Q: What does DFT-r2SCAN give for La2CoPt in Amm2?
A: The resistivity times mean free path along worst axis is 26.8 ×10⁻¹⁶ Ω m².

Task: estimate the DFT-r2SCAN result for Co5Ni4Ir in P1.
Answer: elastic constant (C45) -0.5 GPa, elastic constant (C46) 1.8 GPa and elastic constant (C56) 6.2 GPa

Task: estimate the DFT-HSE06 result for SmYbSe3 in Cmcm (remark: 4f levels left out).
Answer: calculated band gap 1.01 eV

Task: estimate the DFT-r2SCAN result for AlNb14W in P4/mmm.
Answer: absorption of a small sphere in water (400 to 700 nm) 13 μm²/μm³ and absorption of a small sphere in water (700 to 1350 nm) 3.2 μm²/μm³